Simulation summary

| Compound | Case | Theory | Remark | Log10 of the net rate per site in s⁻¹, ignoring competing reactions (150 °C) | Log10 of the net rate per site in s⁻¹, ignoring competing reactions (250 °C) | Log10 of the net rate per site in s⁻¹, ignoring competing reactions (350 °C) | Log10 of the net rate per site in s⁻¹, ignoring competing reactions (450 °C) |
|---|---|---|---|---|---|---|---|
| HfO2(-111) (monoclinic, hydroxylated, terminal OH 2.3/nm², bridging OH 2.3/nm²) | reaction O-H* + Hf(NEtMe)4 → O-Hf(NEtMe)3* + HNEtMe (Hf(NEtMe)4 = tetrakis(ethylmethylamido)hafnium), in-plane cell area 1.31 nm², pressure of the gas 10 Pa | transition-state theory on ωB97M-V//r²SCAN+rVV10 | r2SCAN+rVV10 missed its lab check on sticking probabilities | 4.1 | 4.1 | 4.0 | 4.0 |